Simulation summary

pristine (-111) facet of m-ZrO2, surface Zr atom (bonded to 6 O, and to O of the adsorbate; 0.8 Å below the adsorbate-free surface's top heavy atom) beside adsorbed atomic O, adsorption density 0.75 nm⁻²; r2SCAN on r2SCAN+rVV10 geometries; Bader charge of Zr (ground state) 2.63 e; Bader charge of Zr (with the core hole, counting its charge) 2.68 e